Computed values

Crystal  System  Theory  Remark  Core-level C 1s binding-energy shift (relative to C bonded to O and Ru in gaseous Ru(chd)(CO)3, after adding the adsorbate-free surface's work function) [eV]
clean Co(0001) surface  C atom (bonded to O and Ru, and to 2 Co of the surface) of intact adsorbed tricarbonyl(1,3-cyclohexadiene)ruthenium, θ = 1.19 nm⁻²  RPBE ΔSCF on r²SCAN+rVV10 geometries  not checked against measurements  -2.55